DFT results

At the r2SCAN+rVV10 with HSE06 band edges level, the CuBr (110) (F-43m)/BeTe (110) (F-43m) heterojunction shows a valence band lineup (CuBr measured from BeTe) of -0.643 eV and a conduction band lineup (CuBr measured from BeTe) of -0.840 eV.
According to r2SCAN+rVV10 with HSE06 band edges, the CsF (110) (Fm-3m)/Te2SO7 (010) (Pmn21) heterojunction has a valence band lineup (CsF measured from Te2SO7) of 2.27 eV and a conduction band lineup (CsF measured from Te2SO7) of 4.79 eV.
At the r2SCAN+rVV10 with HSE06 band edges level, the BaS (100) (Fm-3m)/MgO (100) (Fm-3m) heterojunction, lattice match 2 shows a valence band lineup (BaS measured from MgO) of 1.03 eV and a conduction band lineup (BaS measured from MgO) of -2.60 eV.
At the r2SCAN+rVV10 with HSE06 band edges level, the Ho2O3 (100) (Ia-3)/GeAsSe (001) (Pnna) heterojunction (remark: 4f levels left out) shows a valence band lineup (Ho2O3 measured from GeAsSe) of -0.121 eV and a conduction band lineup (Ho2O3 measured from GeAsSe) of 3.14 eV.
At the r2SCAN+rVV10 with HSE06 band edges level, the LaOF (001) (P4/nmm)/YSF (10-10) (P63/mmc) heterojunction, lattice match 2 shows a valence band lineup (LaOF measured from YSF) of -0.946 eV and a conduction band lineup (LaOF measured from YSF) of 1.91 eV.
At the r2SCAN+rVV10 with HSE06 band edges level, Fm-3m CaF2(110) on Ia-3 Gd2O3(110) (remark: 4f levels left out) shows a valence band lineup (CaF2 measured from Gd2O3) of -3.03 eV and a conduction band lineup (CaF2 measured from Gd2O3) of 1.07 eV.
According to r2SCAN+rVV10 with HSE06 band edges, the Ga4GeO8 (001) (C2/m)/TaRuSb (110) (F-43m) heterojunction has a valence band lineup (Ga4GeO8 measured from TaRuSb) of -3.12 eV and a conduction band lineup (Ga4GeO8 measured from TaRuSb) of -0.117 eV.
According to r2SCAN+rVV10 with HSE06 band edges, the NaF (100) (Fm-3m)/Lu2O3 (100) (Ia-3) heterojunction has a valence band lineup (NaF measured from Lu2O3) of -3.40 eV and a conduction band lineup (NaF measured from Lu2O3) of -0.283 eV.
At the r2SCAN+rVV10 with HSE06 band edges level, the PbF2 (110) (Fm-3m)/LiRhO2 (10-14) (R-3m) heterojunction shows a valence band lineup (PbF2 measured from LiRhO2) of -2.12 eV and a conduction band lineup (PbF2 measured from LiRhO2) of -0.0692 eV.
According to r2SCAN+rVV10 with HSE06 band edges, the ZnS (100) (F-43m)/B6O (01-12) (R-3m) heterojunction has a valence band lineup (ZnS measured from B6O) of -0.929 eV and a conduction band lineup (ZnS measured from B6O) of -0.329 eV.
According to r2SCAN+rVV10 with HSE06 band edges, the MoO3 (100) (Pnma)/Bi2S3 (100) (Pnma) heterojunction has a valence band lineup (MoO3 measured from Bi2S3) of -2.87 eV and a conduction band lineup (MoO3 measured from Bi2S3) of -1.29 eV.